Computed values

compound; space group; functional; calculated bandgap [eV]
tetragonal TiPtAuLi intermetallic; I-4m2; HSE06; 0.00